Calculated properties

[optB88-vdW] In4AlAsSb4 (space group P1), Ga substituting for In (site 4 of 4), 1 in 12 (remark: doubtful: it includes the strain energy of another functional's geometry): substitution energy E_sub = -0.11 eV
[DFT-HSE06] Ga5AlN3Sb3 (space group Cm), (010) surface, 11.1 Å film: EA = 3.70 eV
[DFT-HSE06] orthorhombic Cd3S2Se (space group Fdd2), (0 1 0) surface plane, d_slab = 6.3 Å: theoretical lowest direct bandgap = 2.606 eV
[DFT-r2SCAN] monoclinic Sc4Sb2AsTe (space group P2/m), Bi_As, sublattice concentration 1/4: substitution energy E_sub = 1.39 eV
[DFT-PBEsol] Ca2Ru3O8 (space group C2/m), neutral Ca vacancy, 26-atom cell: average outward displacement of the defect's nearest neighbors = 0.069 Å, largest atomic shift in the host crystal = 0.176 Å
[DFT-r2SCAN] La2IrPd (space group P4/mmm), (110) surface, 7.6 Å film: average DOS within approximately ±0.2 eV of the Fermi level = 0.539 states/eV per atom
[PET-OMAD-S (machine-learned potential)] chalcostibite CuSbS2 (space group Pnma), Ag substituting for Sb, 1 in 8: substitution energy E_sub = 1.09 eV
[DFT-HSE06] orthorhombic CdZnS2 (space group Pmn2_1), (1 1 0) surface plane, d_slab = 10.2 Å: surface energy per unit area = 0.36 J/m^2